Computed values

1. InGaSe2, sheet: PET-MAD-S 1.6 (machine-learned potential) mean in-plane Young's modulus of the sheet 60.10 N/m
2. ordered ZrS$_{1.5}$Se$_{0.5}$, ultrathin sheet: PBEsol mean in-plane Young's modulus of the sheet 72.20 N/m
3. PbTe, ultrathin sheet: BLYP mean in-plane Young's modulus of the sheet 36.59 N/m
4. InSe, sheet: PET-OMAD-S (machine-learned potential) mean in-plane Young's modulus of the sheet 21.00 N/m
5. CaI$_2$, ultrathin sheet: PET-OMAD-S (machine-learned potential) mean in-plane Young's modulus of the sheet 15.14 N/m
6. ordered AlTe$_{0.5}$Se$_{0.5}$, ultrathin sheet: PET-OMat-S (machine-learned potential) mean in-plane Young's modulus of the sheet 48.95 N/m
7. TiSTe, ultrathin sheet: r²SCAN+D3(BJ)-ATM mean in-plane Young's modulus of the sheet 59.65 N/m
8. GeSb$_2$Te$_4$, ultrathin sheet: r2SCAN mean in-plane Young's modulus of the sheet 94.57 N/m
9. WSTe, ultrathin sheet: Stillinger-Weber (force field) mean in-plane Young's modulus of the sheet 93.42 N/m
10. WSe$_2$, ultrathin sheet: r2SCAN mean in-plane Young's modulus of the sheet 123.3 N/m
11. PtSSe, ultrathin sheet: PBEsol mean in-plane Young's modulus of the sheet 73.50 N/m
12. MoSSe, ultrathin sheet: PBEsol mean in-plane Young's modulus of the sheet 124.0 N/m
13. In2SeS, sheet: PBE mean in-plane Young's modulus of the sheet 49.58 N/m
14. SnHfSeSTe$_2$, ultrathin sheet: MACE-MPA-0 (machine-learned potential) mean in-plane Young's modulus of the sheet 36.87 N/m
15. MoSe$_2$, ultrathin sheet: PET-MAD-S 1.6 (machine-learned potential) mean in-plane Young's modulus of the sheet 98.01 N/m
16. CuI, sheet: GFN1-xTB (tight binding) mean in-plane Young's modulus of the sheet 33.53 N/m
17. HfSSe, ultrathin sheet: PBEsol mean in-plane Young's modulus of the sheet 75.44 N/m
18. CrTe2, sheet: PET-OMat-S (machine-learned potential) mean in-plane Young's modulus of the sheet 23.18 N/m
19. ordered In$_{0.5}$Ga$_{0.5}$Te, ultrathin sheet: MACE-MPA-0+D3(BJ) (machine-learned potential) mean in-plane Young's modulus of the sheet 45.01 N/m
20. MoTe$_2$, ultrathin sheet: r2SCAN mean in-plane Young's modulus of the sheet 82.13 N/m
21. Al$_2$MgS$_4$, ultrathin sheet: PBEsol mean in-plane Young's modulus of the sheet 109.5 N/m
22. GaTe, ultrathin sheet: PBE mean in-plane Young's modulus of the sheet 53.27 N/m
23. BN, ultrathin sheet: PBEsol mean in-plane Young's modulus of the sheet 276.4 N/m
24. PbCl$_2$, ultrathin sheet: PBEsol mean in-plane Young's modulus of the sheet 15.50 N/m